Simulation summary

IrPt4 [I4/m] | vdW-DF-cx | electronic density of states near the Fermi level (within about 0.2 eV): 1.563 states/eV per atom
CuNiSr2As2 [P-6m2, no. 187] | AM05 | electronic density of states near the Fermi level (within about 0.2 eV): 0.473 states/eV per atom
Al2GaN2P [P3m1, no. 156], -1.5% uniaxial strain along [11-20] | HSE06 hybrid DFT | electronic density of states near the Fermi level (within about 0.2 eV): 0.038 states/eV per atom
Y2CuZnP2O2 [P-4m2] | r2SCAN+rVV10 | electronic density of states near the Fermi level (within about 0.2 eV): 0.216 states/eV per atom
ZnCuPt2 [Pmm2, no. 25] | r2SCAN meta-GGA | electronic density of states near the Fermi level (within about 0.2 eV): 0.374 states/eV per atom | mean carrier speed at the Fermi energy: 7.019 10⁵ m/s | direction-averaged Drude plasma frequency: 6.246 eV | direction-averaged ρλ: 9.876 10⁻¹⁶ Ω m²
AlFeGe [P4/nmm, no. 129], +2.25% shear strain between [110] and [001] | HSE06 hybrid DFT | electronic density of states near the Fermi level (within about 0.2 eV): 0.307 states/eV per atom | strain energy: 1.538 meV per atom | stress in shear: 1.556 GPa
AgAuNb [Cmme, no. 67] | DFT-LDA | electronic density of states near the Fermi level (within about 0.2 eV): 0.391 states/eV per atom
Hg2Cs [Imma, no. 74] | r2SCAN+SOC | electronic density of states near the Fermi level (within about 0.2 eV): 0.668 states/eV per atom
Ba2Au [Fm-3m] | r2SCAN+SOC | electronic density of states near the Fermi level (within about 0.2 eV): 1.207 states/eV per atom | mean carrier speed at the Fermi energy: 3.425 10⁵ m/s
tungsten mononitride (WN) [P-62m, no. 189], on the lattice of TaN | rVV10 | electronic density of states near the Fermi level (within about 0.2 eV): 0.954 states/eV per atom
SnCuPTe [R3m, no. 160] | HSE06 hybrid DFT | electronic density of states near the Fermi level (within about 0.2 eV): 0.117 states/eV per atom
Al3Ir2Rh [P4/mmm, no. 123] | HSE06 hybrid DFT | electronic density of states near the Fermi level (within about 0.2 eV): 0.155 states/eV per atom
A15 vanadium-gallium [Pm-3n, no. 223], +3.6% shear strain between [110] and [001] | DFT (PBEsol) | electronic density of states near the Fermi level (within about 0.2 eV): 1.738 states/eV per atom | strain energy: 0.787 meV per atom | stress in shear: 0.694 GPa
Co2Ni3Ag [P4/mmm], -0.75% biaxial strain in the (001) plane | DFT-LDA | electronic density of states near the Fermi level (within about 0.2 eV): 1.038 states/eV per atom | spin polarization near the Fermi level: -72.04 % | maximum local spin moment: 1.791 μB
WV4Zr [F-43m, no. 216] | OFR2 | electronic density of states near the Fermi level (within about 0.2 eV): 1.479 states/eV per atom
MoTaSi [Fmmm, no. 69] | HSE06 hybrid DFT | electronic density of states near the Fermi level (within about 0.2 eV): 0.602 states/eV per atom
MoRbTeO6 [P312, no. 149] | r2SCAN-L (remark: doubtful: a missing or small moment may come from starting with too little spin, or none) | electronic density of states near the Fermi level (within about 0.2 eV): 0.210 states/eV per atom
GaIn2Zr [I4/mmm, no. 139] | HSEsol | electronic density of states near the Fermi level (within about 0.2 eV): 0.252 states/eV per atom | mean carrier speed at the Fermi energy: 8.537 10⁵ m/s
Al4Ta2Hf [I4/mmm, no. 139] | AM05 (remark: doubtful: the average over energy may be far from the value at the Fermi level itself, and can even change the other way) | electronic density of states near the Fermi level (within about 0.2 eV): 0.326 states/eV per atom
RhPt3 [Pm-3m, no. 221], at 4 GPa | HSE12s+SOC | electronic density of states near the Fermi level (within about 0.2 eV): 1.226 states/eV per atom | mean carrier speed at the Fermi energy: 3.152 10⁵ m/s
MgRuCoSi [F-43m] | DFT-LDA | electronic density of states near the Fermi level (within about 0.2 eV): 0.590 states/eV per atom | mean carrier speed at the Fermi energy: 4.288 10⁵ m/s
NiSi2 [Fm-3m] | GAM | electronic density of states near the Fermi level (within about 0.2 eV): 0.287 states/eV per atom | mean carrier speed at the Fermi energy: 6.582 10⁵ m/s
HfPtCuIn [F-43m] | MS1 | electronic density of states near the Fermi level (within about 0.2 eV): 0.350 states/eV per atom | mean carrier speed at the Fermi energy: 4.766 10⁵ m/s
MoVNb2 [Fm-3m, no. 225] | r2SCAN meta-GGA | electronic density of states near the Fermi level (within about 0.2 eV): 1.247 states/eV per atom | mean carrier speed at the Fermi energy: 5.011 10⁵ m/s
Al2Zr3Sc [P-4m2, no. 115] | DFT (PBEsol) | electronic density of states near the Fermi level (within about 0.2 eV): 0.839 states/eV per atom | direction-averaged Drude plasma frequency: 2.932 eV | ab-plane unscreened plasma frequency: 3.093 eV | Drude plasma energy ħω_p along the c axis: 2.581 eV | direction-averaged ρλ: 18.14 10⁻¹⁶ Ω m² | basal-plane ρλ: 15.98 10⁻¹⁶ Ω m²
AlSc3 [Pm-3m, no. 221] | DFT (PBEsol) | electronic density of states near the Fermi level (within about 0.2 eV): 1.389 states/eV per atom | mean carrier speed at the Fermi energy: 2.324 10⁵ m/s | direction-averaged Drude plasma frequency: 3.697 eV | direction-averaged ρλ: 11.22 10⁻¹⁶ Ω m²
Mo2Ta5 [R-3m, no. 166] | WC | electronic density of states near the Fermi level (within about 0.2 eV): 0.972 states/eV per atom
Pt5Os [Cmmm, no. 65] | HISS | electronic density of states near the Fermi level (within about 0.2 eV): 0.894 states/eV per atom
RhKS2 [R-3m, no. 166], on the lattice of AgRhS2 | DFT (PBEsol) | electronic density of states near the Fermi level (within about 0.2 eV): 0.137 states/eV per atom
GaPd2Ba [R-3m, no. 166] | optB88-vdW | electronic density of states near the Fermi level (within about 0.2 eV): 0.480 states/eV per atom | mean carrier speed at the Fermi energy: 5.130 10⁵ m/s
ZrHf3C [Pm-3m, no. 221] | DFT-LDA (remark: doubtful) | electronic density of states near the Fermi level (within about 0.2 eV): 1.151 states/eV per atom
Mo3V [Fm-3m, no. 225], on the lattice of VCr3 | DFT-LDA | electronic density of states near the Fermi level (within about 0.2 eV): 0.479 states/eV per atom | mean carrier speed at the Fermi energy: 7.807 10⁵ m/s